First-principles data

With r2SCAN+rVV10, we obtain for polar orthorhombic (Pca21) Hf0.5Zr0.5O2 with Ti on 6.25% of the cation sites (ε_biax = -2%, (111) film, one Hf15Zr15Ti2O64 SQS, monodomain, axes: 1 long, 3 along P (P = 0 in fluorite)) (remark: not checked against measurements) a piezoelectric modulus d33,f of a laterally clamped film along the surface normal of -2.69 pm/V. Calculations on the reaction of the HF2⁻ anion with Si(OH)2F–OSiH3 (model compound for SiO2) that cleaves the Si–O linkage in water (associative attack at 1 molar etchant, with 3 more water molecules included explicitly) with r2SCAN-D4/SMD//B3LYP-D4 (remark: this method missed its lab check) yield a relative Gibbs energy of the pre-reactive complex (25 °C, separated reactants as zero) of -0.2 kJ mol⁻¹, an activation free energy from the separated reactants to the first transition state (Si–F bond formation) at 25 °C of 19.5 kJ mol⁻¹, a free energy of the adduct intermediate relative to the isolated reactants at 25 °C of -1.7 kJ mol⁻¹, a free energy of the second transition state (Si–O bond breaking and hydrogen transfer) with respect to the isolated reactants at 25 °C of 30.8 kJ mol⁻¹ and a product-complex free energy at 25 °C, referenced to the free reactants of -2.9 kJ mol⁻¹. Calculations on one H2O molecule in amorphous AlN (at one cell's lowest site, centred 1.77 Å from the nearest atom of the undisturbed glass, closest contact H to N 1.47 Å) with rev-vdW-DF2 on r2SCAN+rVV10 geometries (remark: not checked against measurements; a learned potential made the glass; bonds of the glass change; for the intact gas, which may also react with the glass) yield a ΔE_sol (free gas → dissolved state, negative if exothermic) of 1.74 eV. Calculations on MoCl5 adsorbed on a full inhibitor layer of phenylphosphonic acid (bound by PhPO3H2 + OH* → PC6H6O3* + H2O; 3.4 per nm²) on a-SiO2 with an OH site density of 4.1 sites/nm² (1.45 nm² slab cell, gas phase at 10 Pa) with transition-state theory on HSE06-D3(BJ)//r2SCAN+rVV10 (remark: not checked against measurements; one patch of a glass that a learned potential made; the slab has a lower form; with estimated vibrations) yield a log₁₀ of the equilibrium fractional surface coverage of the undissociated molecule at 400 °C, reactions excluded of -7.9. With r2SCAN+rVV10, we obtain for the reaction O-H* + HfCl4 → O-HfCl3* + HCl at a full inhibitor layer of (dimethylamino)trimethylsilane (bound by SiMe3(NMe2) + H* → SiC3H9* + C2H7N; 3.9 per nm²), less one molecule per cell, on amorphous Ta2O5 with 4.7 OH per nm² (1.27 nm² cell) (remark: one patch of a glass that a learned potential made; the slab has a lower form) a d(H–Cl) of the reacting pair at the TS of 1.33 Å, a d(Hf–O) of the reacting pair at the TS of 1.96 Å, a d(O–H) of the reacting pair at the TS of 1.75 Å and a d(Hf–Cl) of the reacting pair at the TS of 2.75 Å. Calculations on one oxygen atom captured by a single vacancy in cubic aluminum in Fm-3m (equilibrated vacancies, P_O2 = 1 bar, provided no compound phase forms) with PBEsol on rescaled r2SCAN geometries (remark: not checked against measurements; beyond the dilute limit, so only a formal value) yield a log₁₀ ceq (dissolved O atoms per host atom, T = 100 °C) of 33.6, a log₁₀ ceq (dissolved O atoms per host atom, T = 400 °C) of 17.0 and a log₁₀ ceq (dissolved O atoms per host atom, T = 800 °C) of 9.3. Calculations on a Zn atom (bonded to 4 O; 3.60 Å from the defect) at an O vacancy (charge 0; the missing O was bonded to 1 Ga and 2 Zn; nearest metals Zn at 1.8 Å, Zn at 2.4 Å, Ga at 3.5 Å, Zn at 3.6 Å and Zn at 3.6 Å) in InGaZnO4 with an amorphous structure with LAK on r2SCAN geometries (remark: such values missed their lab check; a learned potential made the glass; it may ionize in a larger cell; includes a lasting rearrangement of the glass; the sign means little, as η is near 1) yield a ⁶⁷Zn C_Q of 43.1 MHz. Calculations on tin on the gallium site near the interface of a-Al2O3 on a-InGaZnO4 (in the amorphous InGaZnO4, 6.9 Å away from interface 1) with r2SCAN (remark: one site in one model; shallow levels aren't counted) yield a q for E_VBM ≤ EF ≤ E_CBM in a-InGaZnO4 of 1 e. Calculations on gaseous MgO (name: magnesium monoxide) with r2SCAN-D4//ωB97X-D3(BJ) (remark: not checked against measurements) yield a first vertical ionization energy of 7.72 eV, an adiabatic ionization energy (AIE) of 7.70 eV, an AEA of 1.81 eV and an anion vertical electron detachment energy (VEDE) of 1.84 eV. With transition-state theory on PBEsol with r2SCAN+rVV10's prefactor, we obtain for a single Ir adatom on the Ir_0.75W_0.25 surface alloy on Ir(111) (alloyed in the top layer only) (remark: not checked against measurements; the added element's arrangement is assumed) a hopping rate per path in the easiest direction at 25 °C of 8.4e-06 s⁻¹, a hopping rate per path in the easiest direction at 100 °C of 0.028 s⁻¹, a hopping rate per path in the easiest direction at 250 °C of 290 s⁻¹ and a hopping rate per path in the easiest direction at 400 °C of 49000 s⁻¹. Calculations on one He atom in amorphous-phase Al2SiO5 (at the bottleneck of one simulation cell, within a ring of 3 Al, 3 Si and 6 O, centered 1.84 Å from the nearest atom of the unperturbed glass, shortest contact He···O 2.15 Å) with r2SCAN on r2SCAN+rVV10 geometries (remark: not checked against measurements; a learned potential made the glass) yield a percolation barrier for permeation through the glass, measured from the free gas of 0.89 eV and a migration barrier from the lowest-energy site to the highest saddle point on the most favorable path through the glass of 0.89 eV. With PBE0-D3(BJ)//ωB97X-D3(BJ), we obtain for the gas-phase DI channel e⁻ + SiH2(CO) → 2e⁻ + SiH(CO)⁺ + H (remark: not checked against measurements) a thermochemical threshold at 0 K of 11.21 eV. Calculations on the aqueous equilibrium [TiO(OH)4]²⁻ + C2H4O3 ⇌ [TiO(C2H2O3)(OH)2]²⁻ + 2 H2O (ligand, in any protonation state: glycolate) with ωB97M-V/SMD//B3LYP-D4 with no outer waters (remark: not checked against measurements, and ωB97M-V/SMD's mean absolute error on binding constants is 8.1 log units) yield a log10(Keq) at T = 25 °C of 15.6 and a standard Gibbs free energy change for the reaction at 25 °C of -89.2 kJ mol⁻¹. Calculations on a zero-bias MIM junction of FE Hf0.5Zr0.5O2(001) (Pca2_1) with W(110) on both sides (abrupt single-domain model, ordered alloy of 8 cation layers, bcc W coherently strained to the film, cubic fluorite as the polarization reference, full Al substitution of the terminal cations and 1/2 O vacancies per terminal cation at the top interface, polarized downward) with r2SCAN+rVV10 (remark: not checked against measurements) yield an out-of-plane E-field in the film (negative if depolarizing) of -2.4 MV/cm. Calculations on an O atom (bonded to 3 In and 1 Zn; 3.50 Å from the defect) at an O vacancy (charge 0; the missing O was bonded to 1 In and 2 Ga; nearest metals Ga at 1.4 Å, In at 1.9 Å, Ga at 2.0 Å, In at 3.5 Å and In at 3.6 Å) in non-crystalline In–Ga–Zn oxide with [In]:[Ga]:[Zn] = 4:1:1 with LAK on r2SCAN geometries (remark: such values missed their lab check; a learned potential made the glass) yield a C_Q(¹⁷O) of 2.73 MHz. Calculations on the reaction Hf(NEtMe)4 → Hf(NEtMe)3* + NEtMe* (Hf(NEtMe)4 = tetrakis(ethylmethylamido)hafnium) on ruthenium (0001) surface with an ordered (2×2) oxygen adlayer in hcp hollows at 1/4 monolayer coverage (1.01 nm² supercell) with optB88-vdW//r2SCAN+rVV10 (remark: not checked against measurements) yield a reaction energy from the separated reactants to the adsorbed products, with the surface annealed of -2.90 eV. Calculations on SiCl4 adsorption complex on hydroxylated m-ZrO2(-111) (2.3 terminal OH/nm², 2.3 bridging OH/nm², 2.3 H2O/nm²) (molecular adsorbate, areal density 0.75 nm⁻²) with r2SCAN+rVV10 (remark: at best metastable, as a reacted form is lower in r2SCAN+rVV10; a bond of the surface opens) yield a net charge of the adsorbed species by Bader partitioning of 0.05 e and a vacuum level shift upon adsorption of 0.92 eV. Calculations on the electron-induced dipolar dissociation of gaseous MnF3 into F⁻ and MnF2⁺ with PBE0-D3(BJ)//ωB97X-D3(BJ) (remark: not checked against measurements) yield a thermochemical threshold at 0 K of 10.95 eV. Calculations on the reaction TiBr4* + Si* → TiBr3* + SiBr* on Si-terminated C54-TiSi2(111) with RPBE//rev-vdW-DF2 (remark: the surface itself rearranges; the barrier may be too low, as DFT didn't follow the whole path) yield an energy barrier measured from the isolated adsorbed reactants of 0.23 eV. With ωB97M-V/SMD//B3LYP-D4 with no outer waters, we obtain for [Mn(C2O4)(H2O)4]⁰(aq) (octahedral, sextet, ligand bound by 2 carboxyl O; ligand, in any protonation state: oxalate) an IAO net charge q(Mn) of 1.45 e, an intrinsic atomic orbital charge on the oxalate ligand of -1.77 e, an average H2O ligand charge (IAO) of 0.08 e, an IAO partial charge of the most positively charged hydrogen atom of 0.433 e and a spin population on Mn of 4.79. Calculations on Sb substituting for Al (SbAl) in cubic aluminum arsenide (uncharged) with HSE06 (partly with r2SCAN force constants) + T-matrix (remark: not checked against measurements; from a small supercell, whose images affect the defect strongly; the force constants are rough) yield a phonon-scattering resonance frequency f_res of 1.3 THz. Calculations on an In atom (with a share of the trapped electrons; neighbours O at 2.14, 2.14, 2.39 and 2.46 Å; nearest metal Zn at 2.60 Å; 1.85 Å from the defect) at an O vacancy holding one H (charge -1; as H on metal; the missing O was bonded to 2 In and 2 Zn; nearest metals Zn at 1.6 Å, In at 1.9 Å, Zn at 2.3 Å, In at 2.8 Å and Zn at 3.5 Å) in amorphous In-Ga-Zn oxide (In:Ga:Zn = 1:1:2) with r2SCAN (remark: such values missed their lab check, which had only other elements; a learned potential made the glass; metals trap two of the electrons, and in HSE06 such forms are almost never as stable as charge +1) yield a nuclear quadrupole interaction constant C_Q(¹¹⁵In) of -363 MHz and a quadrupolar asymmetry parameter ηQ of 0.89. With ωB97X-D3(BJ), we obtain for gaseous ZrCl(NH2) (name: amidochlorozirconium) (remark: a ground state's spin is unsure) a Hirshfeld charge on Zr of 0.44 e, a Hirshfeld charge on Cl of -0.27 e, a Hirshfeld charge of the amido ligand of -0.17 e, an integrated spin density on the Zr atom (Hirshfeld partitioning) of 1.93, an integrated spin density on the Cl atom (Hirshfeld partitioning) of 0.04 and a spin population of the amido fragment from Hirshfeld analysis of 0.03. Calculations on the gas-phase reaction ZrF → Zr + F with ωB97M-V//PBE0-D3(BJ) (remark: not checked against measurements; a ground state's spin is unsure; spin-orbit coupling is treated only roughly) yield a ΔH_diss(298 K) of the bond of 615.1 kJ mol⁻¹, a reaction Gibbs energy, ΔrG, at T = 298 K and p = 1 bar of 585 kJ mol⁻¹, a reaction Gibbs energy, ΔrG, at T = 500 K and p = 1 bar of 564 kJ mol⁻¹ and a reaction Gibbs energy, ΔrG, at T = 700 K and p = 1 bar of 542 kJ mol⁻¹. Calculations on the reaction 3 Mo(C6H6)2(g) + 1/3 Si3H8(g) → Mo3Si(s) + 6 C6H6(g) + 4/3 H2(g) with r2SCAN+rVV10//rev-vdW-DF2 (remark: this method missed its lab check, putting depositions too far uphill) yield an electronic reaction energy ΔEr of -6.05 eV, a ΔG_rxn (200 °C, each gas at 1 bar) of -8.83 eV, a ΔG_rxn (300 °C, each gas at 1 bar) of -9.40 eV and a ΔG_rxn (400 °C, each gas at 1 bar) of -9.97 eV. Calculations on O_i in a-In-Zn-O (In:Zn = 1:1) (at a site where it rests at charge 0 as a peroxide ion, with O bonded to Zn at 2.04 Å, In at 2.21 Å, Zn at 2.27 Å, and O bonded to Zn at 2.07 Å, In at 2.17 Å, Zn at 2.28 Å) with r2SCAN (remark: a learned potential made the glass; not checked against measurements, and a related check on crystals missed; a single hole may be bound too weakly; one site in one model) yield a (0/-) charge transition level below the CBM of 0.36 eV and an acceptor ionization energy (0/-) of 0.51 eV. Calculations on a surface O atom (bonded to 3 Hf, and to Mo of the adsorbate; 1.2 Å below the adsorbate-free surface's top heavy atom) beside the adsorbed product of the step MoO2Cl2 → MoO2Cl* + Cl* on clean m-HfO2(-111) (adsorbed at an areal density of 0.76/nm²) with r2SCAN ΔSCF on r2SCAN+rVV10 geometries (remark: its lab check passed, but had no case like this; the product may have lower forms) yield an O 1s binding energy (referenced to the vacuum level of the adsorbate-free surface, calibrated to one measured line) of 535.61 eV, a XPS chemical shift of O 1s from the substrate component of 0.13 eV, an O 1s BE shift from the substrate line (initial-state part only) of 0.12 eV and a final-state (screening) contribution to the O 1s binding energy shift from the substrate line of 0.01 eV. With rev-vdW-DF2, we obtain for the reaction CHNH* → CNH* + H* on Si-terminated ZrSi2(021) (axes c < a < b) a carbon-hydrogen distance in the activated complex (bond being broken) of 1.57 Å, a magnitude of the imaginary vibrational wavenumber at the saddle point, slab kept rigid of 1100 cm^-1, a net adsorbate charge at the transition state from Bader analysis of -1.97 e and a ZPE difference between transition state and initial state of -0.17 eV. Calculations on threefold-coordinated Si atom bonded to two Si and one O, close to the HfO2/Si(001) interface (0.4 Å into the Si from interface 1, the upper (001) face of Si against HfO2, total charge 0, reaction: Si• + H2O → Si-OH + H) with LC-ωPBE (remark: one path at one site in one model; the released atom ends up bonded, not free; an end point may not be fully relaxed; the path dips below its start; not checked against measurements) yield a reaction energy ΔEr (EFS − EIS) of -0.06 eV. With r2SCAN + Boltzmann transport, we obtain for face-centred cubic copper with a clean, flat (100) surface (surface unit cell of area 102 Å²) (remark: this method missed its lab check) a surface diffuseness 1 − p (0 = fully specular) of 0.006, a resistivity size-effect coefficient per surface, Δρ × t, thick-film limit of 0.07 μΩ cm nm, a diffuse scattering fraction 1 - p before relaxation (0 for specular scattering) of 0.005 and an excess resistivity × film thickness per surface, thick-film limit, assuming completely diffuse surface scattering of 11.41 μΩ cm nm. With rev-vdW-DF2, we obtain for the reaction CH2CCHCCH2* → CH2CCHCCH* + H* on Mo(111) (remark: this method missed its lab check) an activation barrier relative to the adsorbed reactant of 0.34 eV. Calculations on tetragonal (P42/nmc) Hf0.5Zr0.5O2 with Fe on 12.5% of the cation sites and compensating vacancies on 3.12% of the O sites (stress-free, one quasi-random Hf14Zr14Fe4O62 cell) with PBEsol (remark: not checked against measurements; the tetragonal cell is distorted, and is tetragonal only on average) yield a shortest edge length of the pseudo-cubic unit cell of 5.051 Å, an intermediate pseudocubic lattice constant of 5.073 Å and a long-axis lattice parameter of the pseudocubic cell of 5.135 Å.